First-principles data

According to r2SCAN+rVV10, the reaction Hf(NMe2)4 → C8H23HfN4* + H* (by C-H scission; Hf(NMe2)4 = tetrakis(dimethylamido)hafnium) at a full inhibitor layer of (dimethylamino)dimethyl(3,3,3-trifluoropropyl)silane (bound by SiMe2(C2H4CF3)(NMe2) → SiC6H13NF3* + CH3*; 1.3 per nm²), less one molecule per cell, on clean tungsten (110) surface (1.48 nm² supercell) has a transition-state Bader charge of the reacting W atom of 0.21 e, a transition-state Bader charge of the reacting C atom of 0.17 e and a transition-state Bader charge of the reacting H atom of -0.15 e.